formula, space group, case, method, remark, result
RbIF2, R-3m, -, PBE0, -, "computed direct gap E_g,dir 4.907 eV"
trigonal ordered In0.25Ga0.75Te, No. 156, "uniaxial [1-100] strain of +1.5%, laterally clamped", PBE+D3(BJ), doubtful: the gap is so narrow that the bands may be crossed or inverted, computed band gap E_g 0.1 eV